formula & space group & system & method & remark & result \\
\hline
Ni2Al3 & P-3m1 & free-standing 0.74 nm diameter [10-10] nanowire, 22 atoms per repeat, as Al14Ni8 & RPBE on rescaled r²SCAN geometries & not checked against measurements; partly reconstructed from the ideal cut; a lower structure may have been missed & energy ΔE above the bulk crystal at T = 0 K with Al metal as the reservoir for atoms in excess of stoichiometry 0.735 eV per atom; excess energy normalised by nominal surface area (T = 0 K, extra atoms referred to aluminum metal) 1.56 J/m2 \\
Ir(111), with a quarter layer of O in fcc hollows (2×2) & - & C atom (in C3CoNO4; bonded to O, and to O and Ir of the surface) of reacted Co(CO)3(NO) (split into C2CoNO3 (on Ir) and CO (on Ir and O)), coverage 0.98 per nm² & r²SCAN on r²SCAN+rVV10 geometries & other products may be lower & ground-state Bader charge of C 1.49 e; Q$_{Bader}$ of C (final state, incl. core-hole charge) 0.47 e; Bader electron gain ΔN of the adsorbate in response to core ionization (overestimates the transferred charge) 1.53 \\
hydroxylated monoclinic ZrO2(-111), with 4.5 bridging OH per nm² & - & surface O atom (bonded to H and 2 Zr, and to Co of the adsorbate; donating an H bond to O; 0.3 Å below the adsorbate-free surface's top heavy atom) beside reacted dicobalt hexacarbonyl tert-butylacetylene (rearranged), coverage 0.75 per nm² & r²SCAN ΔSCF on r²SCAN+rVV10 geometries & its lab check passed, but had no case like this; other products may be lower & O 1s binding energy (referenced to the vacuum level of the adsorbate-free surface, calibrated to one measured line) 536.37 eV; O 1s CLS relative to the substrate component 1.71 eV; initial-state contribution to the substrate-referenced oxygen 1s binding-energy shift 1.16 eV; O 1s core-level shift from the substrate line (final-state part only) 0.55 eV \\
tantalum(IV) carbide & Fm-3m, cubic & Ar interstitial defect (Ar$_{i}$), energetically most favorable site, chemical potential taken from gaseous Ar & RPBE on rescaled r²SCAN geometries & not checked against measurements; the small cell strains the interstitial, raising its energy & dissolution energy neglecting zero-point vibrations 14.39 eV; ΔE$_{sol}$ (with r2SCAN ZPE correction) 14.44 eV \\
ordered Mg$_{0.75}$Cd$_{0.25}$Te & P-43m, cubic & P interstitial defect (P$_{i}$), ordered alloy & r²SCAN+rVV10 & the guest may have taken a host atom's site & shortest P–Te bond length, q = +3 2.61 Å \\
amorphous In-Ga-Zn oxide (In:Ga:Zn = 1:1:2) & - & Ga atom (bonded to 4 O; 3.81 Å from the defect) at interstitial H (charge +1; as a hydroxyl; nearest metals In at 2.7 Å, In at 2.8 Å, Zn at 2.9 Å, Zn at 2.9 Å and Ga at 3.1 Å) & LAK on r²SCAN geometries & such values missed their lab check; a learned potential made the glass & ⁷¹Ga quadrupolar coupling constant C_Q 8.7 MHz \\
Ta_3/GaN(10-10) (clean surface) & - & lowest-energy structure found, unreacted with the surface & rev-vdW-DF2 & the same calculation in r2SCAN+rVV10 missed its lab check; the intact adatom is only metastable; rests on an intact structure that is metastable against reacting with the surface; the flat form isn't level & −E$_{form}$ per atom of the adsorbed cluster, relative to isolated adatoms (positive = stable) -0.02 eV; detachment energy of one atom to an isolated adatom 0.69 eV \\
one N atom on free-standing monolayer h-BN with a four-atom hole (one B and its three neighbours) & - & permeation TS & RPBE-D3(0) on r²SCAN+rVV10 geometries & bonds of the sheet break open; changing places with one of the sheet's atoms may be far easier & total magnetization 1 Bohr magnetons \\
C6H5NH2 adsorbed on bare Cu(110) & - & adsorbed without dissociation, 0.93/nm² & r²SCAN+rVV10 & - & d$_{min}$(C_ads-Cu_surf) 2.23 Å; d$_{min}$(N_ads-Cu_surf) 2.12 Å; largest change in d(C–C) from the free to the adsorbed molecule 0.028 Å; largest Δd(C-N) on adsorption 0.022 Å \\
diamond-cubic Ge & Fd-3m & Ga on Ge's site next to Si on Ge's site, at the measured lattice, charge -1, C3v symmetry & DFT-r2SCAN & - & length of the Si–Ga bond at the defect center in a supercell of 64 lattice sites with single-k-point sampling 2.386 Å; total spin moment m$_{spin}$ 0 Bohr magnetons \\
the gas-phase reaction NiCl2(NMe3) → NiCl2 + NMe3 & - & - & a collision-limit estimate on CCSD(T)//PBE0-D3(BJ) & not checked against measurements; the program warned about an electronic state & log10 of an upper bound on the high-pressure rate constant in s⁻¹ at 200 °C 0.7; log10 of an upper bound on the high-pressure rate constant in s⁻¹ at 300 °C 3.5; log10 of an upper bound on the high-pressure rate constant in s⁻¹ at 400 °C 5.5 \\
reaction Ru(EtCp)(dmpd)* → Ru(dmpd)* + (EtCp)* on Ru(10-15) precovered with 5.9 NH per nm² & - & 1.69 nm² cell, dmpd: 2,4-dimethylpentadienyl & harmonic transition-state theory on optB88-vdW//rev-vdW-DF2 & the same calculation in rev-vdW-DF2 missed its lab check on clean surfaces' barriers; the barrier may be far too high, as the path may not begin at the reactant's lowest pose; the saddle has no imaginary mode on a rigid slab; the layer rearranges into a higher form than its reference, and a lower one may exist; the search may have missed a lower arrangement of the layer; may be too fast, as any rise to the separated fragments isn't counted & log10 of the reactive sticking probability at 300 °C, assuming no blocking by the layer 0.0 \\
the reaction Si2Cl6* → 2 SiCl3* on Si-terminated NiSi2(111) precovered with 5.2 CO per nm² & - & 1.15 nm² cell & harmonic transition-state theory on RPBE//rev-vdW-DF2 & only an estimate, as no saddle converged; may be too fast, as any rise to the separated fragments isn't counted & log10 of the reactive sticking probability at 300 °C, assuming no blocking by the layer -25.3 \\
cubic yttrium sesquioxide & - & Sn on the Y site (Sn$_{Y}$), Y site with 6 O ligands, mean bond length 2.28 Å, net spin moment 1 μB when the charge is 0 and 0 μB when it is -1 & DFT-HSE06 & one charge is never the lowest (negative U); the host also self-traps holes; such values missed their lab check & spectral width of the emission at T = 0 K (h⁺ capture, initial q = -1) 0.55 eV \\
In atom inserted into amorphous HfO$_{2}$ & - & ground-state site in each structural model, averaged over models & r²SCAN+rVV10 on r²SCAN geometries & not checked against measurements; a learned potential made the glass; charge or spin leaves the guest in some cells & (1+/0) defect level above the top of the valence band 3.66 eV \\
gaseous SrF & - & name: strontium monofluoride & G0W0@ωB97X-D3(BJ)//ωB97X-D3(BJ) & not checked against measurements & binding energy of occupied level 1, counted from the highest, with levels of like energy grouped 5.7 eV; binding energy of occupied level 2, counted from the highest, with levels of like energy grouped 12.0 eV; binding energy of occupied level 3, counted from the highest, with levels of like energy grouped 12.4 eV; binding energy of occupied level 4, counted from the highest, with levels of like energy grouped 32.8 eV \\
freestanding (101)-oriented tetragonal HfO$_{2}$ (P42/nmc) thin film with a thickness of 6 cation layers & - & indexed on a 3.6 × 3.6 × 5.2 Å cell, with 2 H2O taken up on each face, doped with 2 N for O and 1 O vacancy per 45 Å² cell, dopants in the middle layers & r²SCAN+rVV10 & not checked against measurements; sensitive to the arrangement of H & layer-resolved mean bond-vector change on doping, cation layer 1 from the higher-E$_{vac}$ face of the pristine film 0.03 Å; layer-resolved mean bond-vector change on doping, cation layer 2 from the higher-E$_{vac}$ face of the pristine film 0.11 Å; layer-resolved mean bond-vector change on doping, cation layer 3 from the higher-E$_{vac}$ face of the pristine film 0.44 Å; layer-resolved mean bond-vector change on doping, cation layer 4 from the higher-E$_{vac}$ face of the pristine film 0.56 Å; layer-resolved mean bond-vector change on doping, cation layer 5 from the higher-E$_{vac}$ face of the pristine film 0.43 Å; layer-resolved mean bond-vector change on doping, cation layer 6 from the higher-E$_{vac}$ face of the pristine film 0.19 Å \\
amorphous In-Ga-Zn oxide (In:Ga:Zn = 4:1:1) & - & In atom (bonded to 6 O; 2.99 Å from the defect) at interstitial H (charge +1; as a hydroxyl; nearest metals In at 2.7 Å, Zn at 2.7 Å, Zn at 2.8 Å, In at 2.8 Å and In at 2.9 Å) & HSE06 on r²SCAN geometries & such values missed their lab check, which had only other elements; a learned potential made the glass & C_Q(¹¹⁵In) -253 MHz \\
amorphous In-Ga-Zn oxide (In:Ga:Zn = 10:1:1) & - & O atom (bonded to 4 In; 2.58 Å from the defect) at interstitial H (charge +1; as a hydroxyl; nearest metals In at 2.7 Å, In at 2.7 Å, In at 2.7 Å, In at 3.2 Å and In at 3.2 Å) & HSE06 on r²SCAN geometries & such values missed their lab check; a learned potential made the glass; the structure isn't a minimum in HSE06 & C_Q(¹⁷O) 2.38 MHz \\
a shorted capacitor of wurtzite AlN (0001) between Pt(111) electrodes & - & 8 cation planes thick, fcc Pt strained to fit the film, abrupt single-domain model, with 1/3 N removed and 1/3 O added for each outermost cation at its top interface, at the bottom electrode & LDA on r²SCAN+rVV10 geometries & the same calculation in r2SCAN+rVV10 missed its lab check; an electrode reconstructed; includes any change in the interface's bonding & change in electron barrier height on polarisation reversal (pointing away from the electrode minus towards it) 0.02 eV \\
Ti$_{2}$AlC & P6$_{3}$/mmc, hexagonal & Ir diffusion by exchange with a vacancy, substituting for Al, as a complex with a vacant Al site & PBEsol on r²SCAN geometries & not checked against measurements; activation energies built on it missed their lab check & in-plane migration barrier, (001) plane 0.97 eV; maximum saddle-point energy of the dopant-moving jumps, with the lowest dopant–vacancy pair as zero 0.51 eV \\
ionization of [Pb(C$_{2}$O$_{4}$)(H$_{2}$O)$_{3}$] in water to its conjugate base [Pb(C$_{2}$O$_{4}$)(OH)(H$_{2}$O)$_{2}$]⁻ and H⁺ & - & ligand, in any protonation state: oxalate & PBE0-D3(BJ)/SMD//B3LYP-D4 with 12 explicit outer waters & the same calculation in ωB97M-V/SMD missed its lab check; the method's mean absolute error on like measurements is 2.2 log units & acidity constant pK_a at 25 °C 7.5 \\
a-In–Ga–Zn–O with cation ratio In:Ga:Zn = 1:1:4 & - & O atom (bonded to 4 Zn; 3.17 Å from the defect) at an O vacancy with one H 2.1 Å away (charge -1; as H on metal; the missing O was bonded to 1 Ga and 2 Zn; the metals nearest to the vacant site are Ga at 1.5 Å, Zn at 1.6 Å, Zn at 1.9 Å, Ga at 3.3 Å and Zn at 3.4 Å) & DFT-r2SCAN & such values missed their lab check; a learned potential made the glass; it may ionize in a larger cell; metals trap two of the electrons, and in HSE06 such forms are almost never as stable as charge +1 & C_Q(¹⁷O) 1.37 MHz; quadrupolar asymmetry 0.20 \\
ordered Mg$_{0.25}$Zn$_{0.75}$Se & P-43m, cubic & C on the Mg site (C$_{Mg}$), ordered alloy & DFT-HSE06 & the host's gap may be too narrow & (2+/1+) defect level above the top of the valence band 1.06 eV; (2+/1+) defect level below the bottom of the conduction band 1.58 eV; (1+/1-) defect level above the top of the valence band 1.60 eV; (1+/1-) defect level below the bottom of the conduction band 1.04 eV \\